Simulation summary

## PtSnS in #198, +2.25% shear strain between [110] and [001]
HSE06@PBE results
computed minimum direct band gap: 1.223 eV

## o-LiMnO$_2$
LAK results
net magnetic moment μ: 0.0 Bohr magnetons per atom

## MnRuPtPd in Pmmm
MACE-MPA-0 (machine-learned potential) results
remark: not the ground state
polycrystalline shear modulus in the Voigt-Reuss-Hill approximation: 95.96 GPa
Young's modulus E in the Hill approximation: 248.0 GPa
Hill-averaged Poisson ratio: 0.292
isotropic aggregate V$_P$: 5.027 km/s
v$_t$ (polycrystal): 2.724 km/s
θ$_D$^el: 369.5 K

## Pb3CGe2 in Cm
DFT (PBE) results
density of states within about 0.4 eV of the Fermi energy: 0.278 states/eV per atom

## CrF$_2$ in #14, +2.25% uniaxial strain along [100]
r2SCAN meta-GGA results
remark: doubtful
CBM effective mass: 2.49 m_e

## Co in Fm-3m, spins alternating (001) planes
DFT (PBEsol) results
density: 9.948 g/cc
avg. NN distance r$_{NN}$: 2.405 Å
measured: Co (fcc, Fm-3m): density = 8.8 g/cm³ (298 K)

## HfMoCN in #156, -3.6% biaxial strain in the (0001) plane
SCAN results
density of states within about 0.2 eV of the Fermi energy: 0.776 states/eV per atom
Fermi-surface average of v$_F$: 3.039 10⁵ m/s

## TiCoAl$_2$ in #47, on the lattice of TiCoCu2
DFT (PBE) results
avg. NN distance r$_{NN}$: 2.412 Å
avg. NN distance at the Al site (12 neighbors): 2.612 Å

## Heusler Co2MnGa in Fm-3m
DFT-LDA results
density of states within about 0.2 eV of the Fermi energy: 0.513 states/eV per atom
Fermi-surface average of v$_F$: 1.881 10⁵ m/s
spin polarization P close to the Fermi level: 83.70 %
highest spin magnetic moment among all atomic sites: 2.485 Bohr magnetons
measured: ordered moment = 3 μB (L21, for Mn)

## AlGa$_3$B$_4$N$_4$P$_4$ in #187, on the lattice of AlGa3B4N4As4
PBE+D3(BJ) results
remark: doubtful: the gap is so narrow that the bands may be inverted
CBM effective mass: 0.12 m_e

## CuTaS$_3$ in #62, +2.4% biaxial strain in the (001) plane
PET-OMat-S+D3(BJ) (machine-learned potential) results
E$_{strain}$: 7.640 meV atom⁻¹
average in-plane stress (σ$_{xx}$ + σ$_{yy}$)/2 (tensile > 0): 2.629 GPa

## gray tin (Sn)
DFT (PBE) results
lattice parameter a: 6.636 Å
density: 5.397 g/cc
avg. NN distance r$_{NN}$: 2.873 Å
measured: a = 6.46 Å (diamond, gray tin), density = 5.75 g/cm³ (grey tin, 293 K)